Simulation summary

When CsH (Fm-3m) is measured, a = 6.389 Å (rock-salt) and the density is 3.42 g/cm³ (rock salt, direct determination). PBEsol gives rock-salt CsH [Fm-3m] an a-axis length of 6.262 Å, a calculated density of 3.623 g/cm³, an average distance from each atom to its closest neighbor of 3.131 Å and an average nearest-neighbor distance around Cs (CN = 6) of 3.131 Å.

PBE predicts that the (0001) surface of α-quartz GeO2 [P3121] (7.7 Å film) has an electron affinity χ of 5.7 eV.

PBE gives the (001) surface of TiAl2 [Cmcm] (3.8 Å film) an E_vac − EF of 4.0 eV.

PBE+D3 predicts that Ga substituting for Al in CaAl2Si2 [P-3m1] (16.7% Ga) has a density of states within about 0.4 eV of the Fermi energy of 0.143 states/eV per atom.

r2SCAN predicts that a zirconium-for-tungsten substitution in WMo2 [P-3m1] (16.7% Zr) has an a-axis length of 4.489 Å, a c of 2.756 Å, a mean dopant-site bond length (CN = 8) of 2.790 Å and a change in cell volume per atom of 1.540 %.

r2SCAN gives the (100) surface of Si3C [Pmn21] (6.7 Å film) an IP of 4.8 eV.

PBE+D3(BJ) predicts that Hf4Se7Te [Pm] has a B0 of 34 GPa.

revPBE predicts that the (110) surface of Ca3BN3 [P4/mmm] (10.1 Å film) (remark: doubtful: it includes the strain energy of another functional's geometry) has a γ_surf of 0.6 J/m2.

rSCAN predicts that MnNiAs2O6 [R3m] (remark: doubtful: it includes the strain energy of another functional's geometry) has a formation enthalpy of -1.4 eV/atom.

rev-vdW-DF2 gives the (010) surface of HfZrO4 [Pc] (15.7 Å film) an IP of 7.5 eV.

PBEsol predicts that a molybdenum-for-niobium substitution in TaNbC2 [C2/m] (12.5% Mo) has a density of states within about 0.4 eV of the Fermi energy of 0.339 states/eV per atom.

PBE predicts that the (010) surface of GeSi2C2Sn [Cm] (5.2 Å film) has a γ_surf of 1.3 J/m2.

EAM (force field) gives the (001) surface of Fe2Pt3Ni [P2/m] (13.2 Å film) a γ_surf of 2.4 J/m2.

AM05 predicts that Au3Ag3Sn2 [Amm2] (remark: doubtful) has a density of states within about 0.4 eV of the Fermi energy of 0.310 states/eV per atom.

PBE+D3(BJ) predicts that a freestanding sheet of Pt3Se4S2 [R3] (1 layer) has an average distance from each atom to its closest neighbor of 2.456 Å, a thickness excluding van der Waals radii of 2.705 Å and an a-axis length of 6.315 Å.

PBEsol predicts that HgPb2Sn [Cm] has an average nearest-neighbor distance around Pb (CN = 12) of 3.437 Å and an average nearest-neighbor distance around Hg (CN = 12) of 3.329 Å.